Within hybrid DFT (HSE06), F(O)-Zr(Hf) in monoclinic HfO2 (charge 0, spin 1/2, on the O site with 3 Hf at a mean 2.08 Å, about C1 symmetry, nucleus: Hf with 7 O at 2.05 to 2.28 Å, 3.57 Å from the atom with the most spin) is found to have a N↑ − N↓ in the atom's Voronoi cell of 0.011 electrons and an atomic d spin population ρd (PAW sphere) of 0.010 electrons.